Calculated properties

Calculations on germanium nitride (space group I-43d) with vdW-DF-cx yield a mean atomic volume of 12 Å³ per atom.